DFT results

Crystal; Space group; System; Theory; Remark; ω_max(Γ) [cm-1]
BaMgSe2; P6_3/mmc, no. 194; -; hybrid DFT (HSE06); without LO-TO splitting; 279
SrPtP; P-6m2; -; DFT (r2SCAN); without LO-TO splitting; 302
cubic perovskite BaMoO3; Pm-3m; -; PET-OMAD-S (machine-learned potential); without LO-TO splitting; 538
Ti2Pd3; C2/m, no. 12; -; SevenNet-l3i5 (machine-learned potential); without LO-TO splitting; 186
Ag2IrCuAl2; F222; -; hybrid DFT (HSE06); without LO-TO splitting; 387
Nb2PtAl3; Cmmm; +2% biaxial strain in the (001) plane; HISS; without LO-TO splitting; 355
low-temperature orthorhombic NaCN; Pmmn, no. 59; -; DFT (PBEsol); without LO-TO splitting; 2128
beta-MoGe2; I4/mmm, no. 139; shear strain of +1.5% between the [001] and [100] directions; DFT (r2SCAN); without LO-TO splitting; 265